Computed values

BEEF-vdW gives B13C2 (space group R-3m) a calculated VBM–CBM gap of 0.0 eV.
rev-vdW-DF2 gives monoclinic ordered GaSe0.5S0.5 (space group #8) (uniaxial strain ∥ [100]: -1%) (remark: doubtful: it relaxed to a cell whose proportions differ from the given one's by over 8%) a calculated VBM–CBM gap of 0.9 eV.
DFT-PBEsol predicts that Li2PbSn (space group F-43m) has an enthalpy of formation of -0.2 eV atom⁻¹.
SevenNet-l3i5 (machine-learned potential) predicts that hexagonal Hf3Zr3RuBi2 (space group #189) has a G_VRH of 20.74 GPa, a polycrystalline Young's modulus (Hill) of 58.43 GPa, an elastic tensor component C11 of 138.8 GPa, an elastic tensor component C12 of 111.5 GPa, an elastic tensor component C13 of 94.06 GPa and an elastic tensor component C33 of 109.8 GPa.
DFT (r2SCAN) gives rhombohedral Hf2Mn3Fe (space group #166) a magnetic moment of 0.9 μ_B/atom.
PET-OMat-S (machine-learned potential) gives CoIn2 (space group Fm-3m) a bulk elastic modulus of 81 GPa.
evGW0@PBEsol predicts that tetragonal Hf2RuPdAs2 (space group #122) has a calculated VBM–CBM gap of 0.5 eV.
DFT-PBEsol gives orthorhombic TaMnIr2 (space group #47) (remark: not the ground state) a density of electronic states g(E) within roughly 0.4 eV on either side of the Fermi level of 0.818 states/eV per atom and a largest atomic spin magnetic moment of 2.041 μB.